{"compound": "Ca2GeO4", "space_group": "Pbam", "method": "r²SCAN", "theoretical density [g/cm^3]": 4.362, "average nearest-neighbour interatomic distance [angstrom]": 2.026, "unit-cell edge length a [angstrom]": 5.674, "unit-cell parameter b [angstrom]": 9.313, "cell length c [angstrom]": 3.123, "mean distance between the germanium site and the 6 closest atoms [angstrom]": 1.967, "experimental value": "Ca2GeO4 (α): density 3.62 g/cm³"}
{"compound": "AlB2P3", "space_group": "P3m1", "system": "at 8 GPa", "method": "SOGGA", "remark": "without LO-TO splitting", "ω_max(Γ) [cm^-1]": 778}
{"compound": "Y2SeO5", "space_group": "Aem2", "system": "on the lattice of Bi2SeO5", "method": "rVV10", "lowest q = 0 optical phonon frequency ν_opt (minus sign if imaginary) [cm^-1]": -83.83}
{"compound": "tetragonal AlGa2Sb3", "space_group": "I-4m2, No. 119", "method": "OFR2", "cell volume per atom [Å³/atom]": 28.6}
{"compound": "orthorhombic Sn2Pb2MgSe5", "space_group": "Imm2, No. 44", "method": "GGA-PBEsol", "lowest q = 0 optical phonon frequency ν_opt (minus sign if imaginary) [cm^-1]": -34.03}
{"compound": "orthorhombic Al3PtWTi", "space_group": "Amm2, No. 38", "system": "-1% uniaxial strain parallel to [010]", "method": "HSE", "cell volume per atom [Å³/atom]": 15.0}
{"compound": "cubic RhOsFeGe", "space_group": "F-43m, No. 216", "method": "HSE", "magnetic moment [μB/atom]": 1.20}
{"compound": "tetragonal CaCsAs", "space_group": "P4/nmm, No. 129", "method": "SevenNet-l3i5 (machine-learned potential)", "remark": "without LO-TO splitting", "ω_max(Γ) [cm^-1]": 178}